{"formula": "As7 Ca2 Mn12", "sg": "P-6, #174", "xc": "DFT-HSE06", "computed band gap [eV]": 0.00}
{"formula": "PtPS", "sg": "P213", "xc": "DFT-HSE06", "computed band gap [eV]": 0.00}